Calculated properties

Within r2SCAN, CaPd3 (I4/mmm) is found to have a real part of the dielectric function at 633 nm of 0.49 and a dielectric loss factor ε″ at 633 nm wavelength of 20.
Within r2SCAN, Sc2PdGe (Fm-3m) is found to have a real part of the dielectric function at 633 nm of 2.1 and a dielectric loss factor ε″ at 633 nm wavelength of 9.7.